First-principles data

Formula	Space group	Case	Theory	Remark	Surface energy [J/m²]	measured
NiAl	R-3m	(10-10) surface, 3.9 Å film	DFT (PBEsol)	-	1.81	-
TaVN$_2$	P$\bar{6}$m2	(11$\bar{2}$0) surface plane, d$_{slab}$ = 5.7 Å	DFT (PBE)	-	2.85	-
ScZnAlO$_4$	R3m	(11$\bar{2}$0) surface plane, d$_{slab}$ = 4.8 Å	rigid-ion Morse (force field)	-	1.76	-
InSn	P4/mmm	(110) surface plane, d$_{slab}$ = 4.7 Å	DFT-LDA	doubtful: it includes the strain energy of another functional's geometry	0.70	-
MgCu	P4mm	(110) surface, 6.6 Å film	r2SCAN meta-GGA	doubtful: it includes the strain energy of another functional's geometry	1.06	-
ordered In$_{0.4}$Ga$_{0.6}$As	C2	(100) surface plane, d$_{slab}$ = 18.5 Å	DFT (PBEsol)	-	0.83	-
L11 PtCu	R$\bar{3}$m	(11$\bar{2}$0) surface plane, d$_{slab}$ = 8.2 Å	DFT (PBE)	-	1.93	-
Ni$_2$Cu$_5$	C2/m	(100) surface plane, d$_{slab}$ = 12.3 Å	r2SCAN meta-GGA	-	2.00	-
K	Im$\bar{3}$m	(001) surface plane, d$_{slab}$ = 10.4 Å	DFT-LDA	doubtful: it includes the strain energy of another functional's geometry	0.15	K (Im-3m): mean surface energy 0.12 J/m²
Mo3WSi8	Immm	(010) surface, 11.7 Å film	DFT (PBEsol)	-	2.67	-
α-Ga$_2$O$_3$	R$\bar{3}$c	(0001) surface plane, d$_{slab}$ = 6.7 Å	RPBE+D3	doubtful: it includes the strain energy of another functional's geometry	1.73	-
chalcopyrite ZnGeP$_2$	-	(110) surface plane, d$_{slab}$ = 7.8 Å	PET-OMat-S+D3(BJ) (machine-learned potential)	-	1.03	-